DFT results

antiperovskite Mn<sub>3</sub>GaC by SevenNet-l3i5 (machine-learned potential) => heat of formation -0.17 eV/atom
MgCd<sub>7</sub>O<sub>8</sub> (R3m) by PBEsol (remark: doubtful: it includes the strain energy of another functional's geometry) => heat of formation -1.20 eV/atom
Hf<sub>2</sub>ZrNbO<sub>8</sub> (Amm2) by PBEsol => heat of formation -3.31 eV/atom
CoNi<sub>3</sub>GeSi<sub>3</sub> (Pm) by PET-OMat-S (machine-learned potential) => heat of formation -0.43 eV/atom
Na<sub>2</sub>TaNbO<sub>6</sub> (P4/mmm) by r²SCAN (remark: doubtful: it includes the strain energy of another functional's geometry) => heat of formation -2.83 eV/atom
Cu<sub>2</sub>InAlO<sub>4</sub> (P-3m1) by WC => heat of formation -1.59 eV/atom
Fe2MnNi (R-3m) by vdW-DF-cx (remark: doubtful: it includes the strain energy of another functional's geometry) => heat of formation 0.02 eV/atom
TiOsSb (P31m) by PBEsol => heat of formation -0.21 eV/atom
CoNi<sub>3</sub>Ge<sub>2</sub>Si<sub>2</sub> (Pm) by WC (remark: doubtful: it includes the strain energy of another functional's geometry) => heat of formation -0.44 eV/atom
Ge3N4 (P31c) by r²SCAN => heat of formation -0.16 eV/atom [experiment: Ge3N4 (phase not stated): formation enthalpy -65.3 kJ/mol (298 K)]
SnO (Pmn21) by r2SCAN+rVV10 => heat of formation -1.36 eV/atom [experiment: SnO (P4/nmm): formation enthalpy -69.1 kcal/mol (298 K)]
Zn<sub>7</sub>S<sub>4</sub>Se<sub>3</sub> (R3m) by PBEsol => heat of formation -0.74 eV/atom
SnBiSbSe4 (I-4m2) by WC (remark: doubtful: it includes the strain energy of another functional's geometry) => heat of formation -0.26 eV/atom
WMo<sub>3</sub>N<sub>4</sub> (C2/m) by PET-OMat-S (machine-learned potential) => heat of formation -0.43 eV/atom
half-Heusler HfPtGe (F-43m) by PET-OMat-S+D3(BJ) (machine-learned potential) => heat of formation -0.95 eV/atom
AlRe3 (R-3m) by TPSS (remark: doubtful: it includes the strain energy of another functional's geometry) => heat of formation 0.08 eV/atom
VPdGe (P4/nmm) by r2SCAN+rVV10 (remark: doubtful: it includes the strain energy of another functional's geometry) => heat of formation -0.28 eV/atom
Mg3ZnO4 (Cmmm) by PBE => heat of formation -2.32 eV/atom
AuInBr<sub>4</sub> (R-3m) by r²SCAN (remark: doubtful: it includes the strain energy of another functional's geometry) => heat of formation -0.49 eV/atom
TiCo3 (I4/mmm) by PET-OMat-S (machine-learned potential) => heat of formation -0.20 eV/atom
CrFePtNi (Pmm2) by rSCAN => heat of formation -0.16 eV/atom
SnGe<sub>2</sub>C (P3m1) by LDA (remark: doubtful: it includes the strain energy of another functional's geometry) => heat of formation 0.50 eV/atom
Zr4Ir7Co (C2/m) by PBEsol => heat of formation -0.66 eV/atom
Ga<sub>2</sub>SbCl (R-3m) by PBEsol => heat of formation -0.18 eV/atom
GaSc<sub>3</sub>AlN<sub>5</sub> (Cm) by LDA (remark: doubtful: it includes the strain energy of another functional's geometry) => heat of formation -1.70 eV/atom
CdHgS2 (P-4m2) by PET-OMat-S (machine-learned potential) => heat of formation -0.38 eV/atom
TiWAl2 (Pmmm) by PBE => heat of formation -0.22 eV/atom
Ru<sub>2</sub>GeSi (P2<sub>1</sub>) by PBEsol => heat of formation -0.50 eV/atom
TiPdZn<sub>2</sub> (Fm-3m) by r²SCAN => heat of formation -0.39 eV/atom
LaAlO<sub>3</sub> (P3m1) by MACE-MPA-0 (machine-learned potential) => heat of formation -2.83 eV/atom [experiment: LaAlO3 (perovskite, R-3c): formation enthalpy -1801.6 kJ/mol (298 K)]
SrLaGaO4 (I4mm) by PBE => heat of formation -2.75 eV/atom
PtPdCl8 (Imm2) by SCAN (remark: doubtful: it includes the strain energy of another functional's geometry) => heat of formation -0.47 eV/atom